Computed values

formula  symmetry  system  functional  remark  formation energy E_f [eV]
Pb2CdSn3S6  P-1, triclinic  neutral tin self-interstitial, 36-atom cell, chemical potentials of the pure elements  HSE06 hybrid DFT  doubtful: it includes the strain energy of another functional's geometry  3.2